First-principles data

Hf<sub>0.5</sub>Zr<sub>0.5</sub>O<sub>2</sub> in the tetragonal P42/nmc structure with Y replacing 6.25% of the cations, charge-balanced by vacancies on 1.56% of the O sites, stress-free, Hf<sub>15</sub>Zr<sub>15</sub>Y<sub>2</sub>O<sub>63</sub> SQS supercell, one configuration by DFT-PBEsol (remark: not checked against measurements) -> mean optical permittivity 5.32
SiH<sub>3</sub>SiH<sub>2</sub> adsorbed on N(CH<sub>3</sub>)<sub>2</sub>-precovered Mo(110) with 2.7 N(CH<sub>3</sub>)<sub>2</sub> per nm², surface cell area 1.12 nm² by rev-vdW-DF2 (remark: the layer rearranges into a higher form than its reference, and a lower one may exist; an adsorbate has partly split; an adsorbed state may be short-lived) -> net Bader charge on the adsorbate -1.04 e, work function change on adsorption 0.12 eV, highest harmonic wavenumber of the adsorbate 2092 cm-1
pristine ruthenium (0001) substrate, Si atom (in C3H7Cl2Si; bonded to C and 2 Cl, and to Ru of the surface) of reacted Si(nPr)Cl3 (split into C3H7Cl2Si (on Ru) and Cl (on Ru)), 0.99 nm⁻² coverage by PBEsol ΔSCF on r²SCAN+rVV10 geometries (remark: its lab check passed, but had no case like this; other products may be lower) -> core-level Si 2p3/2 binding energy (from the Fermi level, calibrated to one measured line) 100.79 eV
H atom elimination from SiHFCl<sub>2</sub> upon gas-phase electron capture to leave the SiFCl<sub>2</sub>⁻ anion by B2GP-PLYP-D3(BJ)//ωB97X-D3(BJ) (remark: not checked against measurements) -> thermochemical threshold energy at 0 K 1.20 eV